Simulation summary

pre-reaction complex of the gas-phase protolysis Zr(NH₂)Cl₃ + NH₃ → Zr(NH₂)₂Cl₂ + HCl, S = 0 by ωB97X-D3(BJ) => H-Cl distance (bond that the reaction forms) 3.09 Å, H-Cl Mayer bond order (bond that the reaction forms) 0.00